GGA-PBE gives Hf1 Si2 Zr1(001) (space group P2$_{1}$/c) (12.2-Å-thick slab) an E$_{vac}$ − E$_{F}$ of 3.22 eV.
r²SCAN gives a substitutional P impurity at the S site (site 3 of 4) in Mo1 S4 V1 (space group P$\bar{3}$m1) (dopant: P, 4.17%) a density of states within about 0.4 eV of the Fermi energy of 0.199 states/eV per atom, a spin polarization ratio near the Fermi energy of -7.09 %, a total magnetization of the cell of 5.446 Bohr magnetons and a largest local spin magnetic moment μ$_{spin}$ of 0.971 Bohr magnetons.